Calculated properties

At the CCSD(T)//ωB97X-D3(BJ) level, the fragmentation of an isolated InH(NH3) molecule into InH⁻ and NH3 upon electron attachment (remark: not checked against measurements) shows a 0 K thermochemical limit for the reaction of 0.05 eV.
At the HSE06 on r2SCAN+rVV10 geometries level, polar orthorhombic (Pca21) Hf0.5Zr0.5O2 with Ce on 6.25% of the cation sites ((111) film at +3% biaxial strain, one quasi-random Hf15Zr15Ce2O64 cell, uniform polarization reversal with oxygen crossing the cation planes, through Pbcm) (remark: not checked against measurements) shows a ferroelectric switching barrier of 200.1 meV per formula unit.
At the r2SCAN-D4//ωB97X-D3(BJ) level, the gas-phase ion-pair formation e⁻ + MoO2Cl(OEt) → MoOCl(OEt)⁺ + O⁻ + e⁻ (remark: not checked against measurements) shows a 0 K thermochemical limit for the reaction of 12.98 eV.
At the DFT (r2SCAN) level, Al at the Σ5 (001) twist grain boundary in bcc Mo (solute concentration at the boundary of 1 atom/0.99 nm²) (remark: not checked against measurements) shows a surface segregation energy from a substitutional site in bulk Mo, solute left at its as-cleaved site (negative if bound) of -1.06 eV.
At the harmonic transition-state theory on r2SCAN+rVV10//rev-vdW-DF2 level, *CH3CH(CH3)NH2 → *CH3CH(CH3)NH + *H on CoSi2(111) (Si-terminated) (remark: the same calculation in rev-vdW-DF2 missed its lab check on barriers) shows a base-10 logarithm of the forward reaction rate constant in s⁻¹ at 200 °C of 4.6, a base-10 logarithm of the forward reaction rate constant in s⁻¹ at 300 °C of 6.1, a base-10 logarithm of the forward reaction rate constant in s⁻¹ at 400 °C of 7.1, a common logarithm of the rate constant of the back reaction in s⁻¹ per site, at 300 °C and unit coverages of 1.9 and a log₁₀ of the surface reaction probability per collision from the gas phase at 300 °C of 0.0.
At the DFT-PBEsol level, Hf0.5Zr0.5O2 (polar orthorhombic Pca2₁) doped with Sr on 6.25% of the cation sublattice and charge-balanced by vacancies on 3.12% of O sites (no applied stress, one quasirandom Hf15Zr15Sr2O62 supercell, lowest-energy route found for polarity inversion of 32 f.u., path unconstrained) (remark: not checked against measurements) shows a ferroelectric switching barrier of 25.1 meV per formula unit.
At the rev-vdW-DF2 level, the reaction Rh(CH3CH(CH2)CH3)F* → Rh(CH3CH(CH2)CH3)* + F* on Al/Rh-terminated RhAl(110) (remark: this method puts whole depositions too far uphill) shows an energy change of the surface reaction, each species adsorbed on its own of -0.33 eV.
According to HSE06 on r2SCAN geometries, a Zn atom (bonded to 4 O; to 5 O without the defect; 2.41 Å from the defect) at interstitial H (charge -1; as a hydroxyl; nearest metals Zn at 2.3 Å, Zn at 2.4 Å, Ga at 2.7 Å, Zn at 2.7 Å and Ga at 2.7 Å) in amorphous InGaZnO_x (In/Ga/Zn molar ratio 2/2/1) (remark: such values missed their lab check; a learned potential made the glass; the structure isn't a minimum in HSE06; metals trap two of the electrons, and in HSE06 such forms are almost never as stable as charge +1) has a C_Q (e²qQ/h) of ⁶⁷Zn of -24.5 MHz.
At the scalar-relativistic LDA level, a two-atom system of uncharged Ar and Sr in free space (lowest electronic state found, unrestricted calculation) (remark: unlike r2SCAN's) shows a number of unpaired electrons (nα − nβ) at r = 1 Å of 2 and a number of unpaired electrons (nα − nβ) at r = 1.1 Å of 2.
According to r2SCAN+rVV10, layered hexagonal phase of AlN with a scandium cation fraction of 50%, constrained to stay flat (in-plane lattice fixed to that of wurtzite (0001) at +2% biaxial strain, one Al24Sc24N48 special quasirandom structure) (remark: not checked against measurements) has a ΔE vs. wurtzite film of 14.6 meV per formula unit.
At the DFT (r2SCAN) level, an O atom (bonded to 1 In, 1 Ga and 2 Zn; 3.36 Å from the defect) (the lower in shift of 2 such) at an O vacancy (charge 0; the missing O was bonded to 2 In and 1 Zn; nearest metals Zn at 1.7 Å, In at 1.9 Å, In at 2.4 Å, Zn at 2.9 Å and Zn at 3.1 Å) in a-InGaZnO4 (cooling rate 270 K/ps) (remark: not checked against measurements; a learned potential made the glass; with the core hole its sign may differ) shows an initial-state ΔBE(O 1s) vs. the O mean in the defect-free film of 0.15 eV and a change in the atom's initial-state O 1s binding energy on introducing the defect of 0.23 eV.
At the ωB97M-V//ωB97X-D3(BJ) level, the gas-phase dissociative electron attachment e⁻ + GeMe2Cl2 → GeMe2Cl + Cl⁻ (remark: not checked against measurements) shows a 0 K thermochemical limit for the reaction of 0.69 eV.
At the ωB97M-V//ωB97X-D3(BJ) level, the gas-phase dissociation GeF4(thf)⁻ (in loosely held pieces) → GeF3(thf)⁻ (as loosely held pieces) + F (thf: tetrahydrofuran) (remark: not checked against measurements) shows an E_diss at 0 K of 2.83 eV.
At the ωB97M-V without VV10//ωB97X-D3(BJ) level, gaseous ZrCl3I (name: trichloroiodozirconium) shows an electric dipole moment of 0.32 D.
At the r2SCAN+rVV10 level, perovskite-phase CaTiO3 with Zr occupying 1 of the Ti sites in 8 formula units (P1 crystal, free of mechanical stress) (remark: not checked against measurements) shows a largest deviation of O from its ideal lattice site of 0.55 angstrom.
According to harmonic transition-state theory on rev-vdW-DF2, the elementary step *TaI → *Ta + *I on the Si-terminated (10-12) surface of TaSi2 (remark: this method missed its lab check on barriers; the surface itself rearranges) has a base-10 logarithm of the forward reaction rate constant in s⁻¹ at 200 °C of -3.6, a base-10 logarithm of the forward reaction rate constant in s⁻¹ at 300 °C of -0.8, a base-10 logarithm of the forward reaction rate constant in s⁻¹ at 400 °C of 1.1 and a common logarithm of the rate constant of the back reaction in s⁻¹ per site, at 300 °C and unit coverages of 8.1.
At the B3LYP-D4/C-PCM level, Si–Ge bond cleavage in SiH(SiH3)2-GeH3 (a cluster model of SiGe) by OH⁻ in aqueous solution (3 additional explicit H₂O, etchant at 1 mol L⁻¹, associative reaction path) (remark: this method missed its lab check; ωB97M-V's barriers for Ge and SiGe are far above those from measured etch rates) shows a ΔG at 25 °C from the lower to the upper of the two points defining the ωB97M-V barrier of 79.9 kJ/mol.
At the rev-vdW-DF2 level, breakdown of CHCHCCCHCHC already adsorbed on iridium (211) into CCHCHC* and CHCHC* (remark: not checked against measurements) shows an energy change of the surface reaction, each species adsorbed on its own of -0.76 eV.
According to RPBE, the (321) twin boundary in C11b WSi2 (remark: not checked against measurements) has a work of separation (W_sep) of 2.97 J m⁻².
At the PBEsol (partly with r2SCAN force constants) + T-matrix level, a W_Si center in 4H-silicon carbide (neutral defect at the silicon k site in 4H, 2 unpaired spins) (remark: not checked against measurements; leaves out scattering by the defect's spin or reorientation; from a small supercell, whose images affect the defect strongly) shows a frequency of resonant phonon scattering of 2.5 THz.
At the B3LYP-D4/C-PCM with 12 explicit outer waters level, [GaCl4]⁻ in aqueous solution (tetrahedral, spin multiplicity 1) shows an average Ga–Cl bond length of 2.220 angstrom, a no. of H-bonds donated to outer H₂O of 0.00 and a number of solute–outer water hydrogen bonds with the solute as acceptor of 4.
According to HSE06-D3(BJ)//r2SCAN+rVV10, the etch step (*Si)2(*SiH)Si(OCH3) + H2O(g) → (*Si)2Si(OCH3)(OH) + *SiH2 (H2O breaking the Si-Si dimer bond) on Si(100)-(2×1), with one H on each dimer atom (1.18 nm² cell) (remark: r2SCAN+rVV10 missed its lab check on barriers) has a ΔE‡ relative to the adsorbed reactants of 1.38 eV, an ETS (relative to separated reactants) of 1.06 eV and an energy barrier for the reverse reaction of 1.97 eV.
According to PBE0-D3(BJ)//ωB97X-D3(BJ), the gas-phase dissociative ionization e⁻ + Zn(OtBu)2 → Zn(OtBu)⁺ + OtBu + 2 e⁻ (remark: not checked against measurements) has a 0 K thermochemical limit for the reaction of 11.50 eV.
At the RPBE//rev-vdW-DF2 level, the reaction Ni(iPr-dad)* → Ni* + iPr-dad* on Al/Ni-terminated NiAl(110) (iPr-dad: 1,4-diisopropyl-1,4-diazabutadiene) (remark: this method puts whole depositions too far uphill) shows an energy change of the surface reaction, each species adsorbed on its own of 0.96 eV.